According to B3LYP-D4/C-PCM, the intermediate formed during Sc–O scission of the Sc2O3 model cluster ScCl2(H2O)-OSc(OH)2(H2O) by aqueous HCl (3 further explicit waters, etchant at 1 mol/L, its parts already together, a path on which the metal first binds the new group; at this point: with the bond whole and a new group other than water on the metal) has a Sc-O distance (bond to the leaving group) of 2.095 Å.